Calculated properties

| Crystal | System | Theory | Remark | Activation energy relative to the separately adsorbed reactants [eV] |
|---|---|---|---|---|
| Langmuir–Hinshelwood step cyclo[C(CH(CH3)2)CH(O)CHC(CH3)CHCH](a) + O(a) → cyclo[C(CH(CH3)2)CH(O)CHC(CH2)CHCH](a) + OH(a) over Ru(0001) | - | r²SCAN+rVV10//rev-vdW-DF2 | the same calculation in rev-vdW-DF2 missed its lab check | 1.38 |
| reaction MoH2Cp2* + O* → MoH2(cyclo[CCHCHCHCH])(Cp)* + OH* on Mo(321) | - | RPBE//rev-vdW-DF2 | a much lower path may exist | 1.73 |
| reaction NH3* + F* → NH2* + HF* on Rh(111) precovered with 6.0 N per nm² | surface cell area 1.01 nm² | rev-vdW-DF2 | this method missed its lab check on clean surfaces' barriers; the layer has a lower arrangement that the search missed; a lower minimum lies just before the saddle | 0.92 |
| reaction between adsorbed Ir(CH3CH(CH2)CH3)(CO)3 and adsorbed atomic hydrogen giving adsorbed Ir(CO)3 and CH3CH(CH3)CH3 on the (110) surface of IrAl terminated by aluminum and iridium | - | optB88-vdW//rev-vdW-DF2 | the same calculation in rev-vdW-DF2 missed its lab check | 1.05 |
| reaction Rh(C2H4)2(Cp)* + H* → Rh(C2H4)2* + CpH* on Si-terminated MnP-type RhSi(011) (axes b < a < c) | - | r²SCAN+rVV10//rev-vdW-DF2 | the same calculation in rev-vdW-DF2 missed its lab check; DFT didn't follow the whole path | 1.12 |
| Al(C2H5)_ads + H_ads → Al_ads + C2H6_ads on aluminum-terminated Al3Ti(110) | - | r²SCAN+rVV10//rev-vdW-DF2 | the same calculation in rev-vdW-DF2 missed its lab check | 1.77 |
| reaction Al(CH3)* + H* → Al* + CH4* on Al/Ni-terminated NiAl(110) | - | RPBE//rev-vdW-DF2 | - | 1.92 |
| NbF5* + SiI3* -> NbF4* + SiFI3* on Si-terminated NbSi2 (10-12) | - | RPBE//rev-vdW-DF2 | further bonds break past the saddle | 0.83 |
| reaction of adsorbed TaCl2 with adsorbed H to form adsorbed TaCl and HCl on the N-terminated (10-11) surface of ε-TaN | - | RPBE//rev-vdW-DF2 | freeing the products takes more than this barrier; probably too high; only an estimate, as no saddle converged; a reactant or product has no intact minimum | 2.61 |
| the reaction CH3CH2OH* + Cl* → CH3CH2O* + HCl* on Co(0001) | - | RPBE//rev-vdW-DF2 | - | 1.21 |
| reaction MoCp2* + H* → Mo(Cp)* + CpH* on Si-terminated tetragonal MoSi2(112) | - | r²SCAN+rVV10//rev-vdW-DF2 | the same calculation in rev-vdW-DF2 missed its lab check; the surface itself rearranges; the saddle is only one stage's, and another may be higher; DFT didn't follow the whole path | 1.31 |
| the reaction ScBr3* + AlI2* → AlBrI2* + ScBr2* on Al/Sc-terminated Al3Sc(111) | - | r²SCAN+rVV10//rev-vdW-DF2 | the same calculation in rev-vdW-DF2 missed its lab check; the barrier may be too low, as DFT didn't follow the whole path; the top lies below the separated reactants or products | 0.49 |
| reaction CH3C(CH)NC(CH3)NC(CH2)CH2* + O* → CH3C(C)NC(CH3)NC(CH2)CH2* + OH* on the Cu(111) surface | - | optB88-vdW//rev-vdW-DF2 | the same calculation in rev-vdW-DF2 missed its lab check | 1.36 |
| reaction H2* + Cl* → HCl* + H* on Al-terminated θ-CuAl2(001) | - | optB88-vdW//rev-vdW-DF2 | the same calculation in rev-vdW-DF2 missed its lab check | 1.56 |
| the reaction MoBr* + H* → Mo* + HBr* on Si-terminated Mo3Si(110) | - | optB88-vdW//rev-vdW-DF2 | the same calculation in rev-vdW-DF2 missed its lab check; only an estimate, as no saddle converged | 1.87 |
| TaF5* + AlH2* -> TaF4* + AlH2F* on Al-terminated Al3Ta (110) | - | rev-vdW-DF2 | this method missed its lab check | 0.07 |